Simulation summary

compound & space group & system & method & result \\
\hline
Ga$_{3}$K$_{2}$ & I4/mmm & - & r2SCAN+D3(BJ)-ATM & cell volume per atom 26.7 Å³ per atom \\
AgPd$_{2}$Sn$_{6}$ & C2/m & - & SevenNet-l3i5 (machine-learned potential) & cell volume per atom 23.5 Å³ per atom \\
CrMoN$_{4}$Ru$_{2}$ & P$\bar{3}$m1 & - & TASK & density of states within about 0.2 eV of the Fermi energy 0.926 states/eV per atom \\
AgKO$_{2}$ & C2/m & - & CAM-B3LYP & calculated band-gap energy 5.66 eV \\
GeMg$_{2}$O$_{4}$ & I$\bar{4}$2d & - & rigid-ion Morse (force field) & lowest optical-branch frequency at the BZ center (negative for an imaginary mode) 116.6 1/cm \\
Ti2FeIr2CuGa2 & P-4m2 & -1.5% biaxial strain in the (001) plane, other dimensions held & BEEF-vdW & net magnetization 0.14 μ_B/atom \\
Al$_{2}$GaInN$_{4}$ & C2/m & - & HSE06 & calculated band-gap energy 3.43 eV \\
Cu$_{4}$ZnZr & F$\bar{4}$3m & - & LDA & cell volume per atom 12.9 Å³ per atom \\